Au3Pd(110) (I4/mmm)
functional: r2SCAN+rVV10
vacuum work function: 5.05 eV

AlZr4N2(023) (Cmcm)
functional: r2SCAN
vacuum work function: 3.40 eV

Ba4Cu3Mn2O4S4 (Ibam), (013) surface
functional: r2SCAN
vacuum work function: 3.52 eV

Mo2Nb7(031) (Immm)
functional: r2SCAN
vacuum work function: 4.54 eV

Th5CSb3 (P63/mcm), (10-10) surface
functional: r2SCAN
vacuum work function: 3.64 eV

NiAs-type ScTe(10-12)
functional: r2SCAN
vacuum work function: 3.15 eV

Zr3O(111) (Cmmm)
functional: r2SCAN
vacuum work function: 3.48 eV

Mo5Ta6Ti(132) (Cmmm)
functional: r2SCAN+rVV10
vacuum work function: 4.79 eV

Hf3C2N(103) (Immm)
functional: r2SCAN
vacuum work function: 3.03 eV

V8Ni (I4/mmm), (101) surface, no spin
functional: r2SCAN
vacuum work function: 3.76 eV

Nb2TaB2(100) (P4/mbm)
functional: r2SCAN
vacuum work function: 3.87 eV

HgRhHf4(103) (P4/mmm)
functional: PBEsol
vacuum work function: 4.25 eV

Co3Fe2Ge(10-13) (P-3m1)
functional: r2SCAN
vacuum work function: 4.65 eV

Co5FeMn6(112) (Immm)
functional: r2SCAN
vacuum work function: 4.05 eV

Sn2CdAs2(0001) (R-3m)
functional: r2SCAN+rVV10
vacuum work function: 5.24 eV

ScDy2(10-13) (P6_3/mmc)
functional: r2SCAN+rVV10
vacuum work function: 3.21 eV

TlY5Te4 (I4/m), (130) surface
functional: r2SCAN
vacuum work function: 3.23 eV

In2CaSb2(10-10) (P6_3/mmc)
functional: r2SCAN+rVV10
vacuum work function: 3.84 eV

AlCa2O4(100) (I4/mmm)
functional: r2SCAN
vacuum work function: 5.15 eV

HfRbSe2(10-11) (P-3m1)
functional: r2SCAN+rVV10
vacuum work function: 2.55 eV

Sn3InY2(130) (Cmmm)
functional: r2SCAN
vacuum work function: 4.20 eV

BiPtSb(201) (P2_13)
functional: r2SCAN
vacuum work function: 4.54 eV

Ti2ZrSb(111) (Cmcm)
functional: PBEsol
vacuum work function: 3.59 eV

MgSc2O(10-10) (P6_3/mmc)
functional: r2SCAN
vacuum work function: 3.41 eV

Cu3Pd4(001) (C2/m)
functional: r2SCAN
vacuum work function: 4.79 eV

PbAu(11-21) (P6_3/mmc)
functional: r2SCAN
vacuum work function: 3.94 eV

Mn2FeGe3 (Cmmm), (221) surface
functional: r2SCAN
vacuum work function: 4.48 eV

Ti3Al2 (R-3m), (01-15) surface
functional: r2SCAN
vacuum work function: 4.42 eV

Dy (P63/mmc), (0001) surface
functional: r2SCAN+rVV10
vacuum work function: 3.46 eV
measured: Dy (A3 (hcp), P63/mmc): work function 3.09 eV (thermionic)

Ag5Mg2(221) (C2/c)
functional: r2SCAN
vacuum work function: 4.09 eV

Sc6AsS3(10-1) (C2/m)
functional: r2SCAN
vacuum work function: 3.18 eV

anti-CdI2-type Ti2O(01-12) (P-3m1)
functional: r2SCAN
vacuum work function: 3.59 eV